DFT results

formula & symmetry & functional & result \\
\hline
PuTa4O11 & P6322 & r²SCAN+U & mean Bader charge on plutonium atoms 2.11 e; mean Bader charge on tantalum atoms 2.98 e; mean Bader charge on oxygen atoms -1.28 e \\
ZrAg4 & I4/m & r²SCAN & dNN(Ag–Ag) 2.92 angstrom; NN Zr–Ag separation 2.93 angstrom \\
BaCo2(P2O7)2 & P-1 & r²SCAN+U & magnetization M 0.00 μB per atom \\
Cs2NaAcI6 & Fm-3m & r²SCAN+rVV10 & effective mass of electrons 1.00 m₀ \\
Ca3IrSn3 & C2/m & r²SCAN & g(EF) 0.47 per eV per atom \\
Ba2NiN2 & I4/mmm & r²SCAN & formation energy relative to the convex hull 0.0 meV per atom; cohesive energy 4.29 eV/atom; density 5.60 g/cm³ \\
Ni9AlSn2 & P4/mmm & r²SCAN & ρλ product along the least favorable axis 52.8 ×10⁻¹⁶ Ω m² \\
K5OI2Br & Immm & r²SCAN with spin–orbit coupling & electronic band gap at the r2SCAN+SOC level 1.88 eV \\
Fr2S3 & Cmc21 & r²SCAN+rVV10 shifted to the HSE06 gap & computed blueshift of the absorption onset from the bandgap 0.22 eV; direct absorption onset at α = 10 μm⁻¹ 3.93 eV; 589 nm absorption coefficient due to k-conserving transitions 0.00 per μm; ideal PCE at 0.5 μm absorber thickness (direct transitions only) 10.1 % \\
Ba2YBiO6 & R-3 & r²SCAN & per-atom electron population of the occupied Bi(6p) states 1.1; occupied Bi 6p band center relative to the valence band maximum -3.49 eV; per-atom electron population of the occupied O(2p) states 5.1; occupied O 2p band center relative to the valence band maximum -1.33 eV \\
Hf2NiAs & P21/m & r²SCAN & unscreened Drude ħω_p 3.14 eV; unscreened plasma energy (minimum over polarisation directions) 2.05 eV; lowest plasmon energy 18.80 eV; solar absorptance of an opaque sample 49 %; daylight transmittance of a 10 nm film 34 %; spectral width of the hyperbolic regime 0.00 eV \\
Ca2TiPd3As4 & P-4m2 & r²SCAN & per-atom electron population of the occupied As(4p) states 3.9; As 4p-band center vs. EF (occupied states) -3.85 eV \\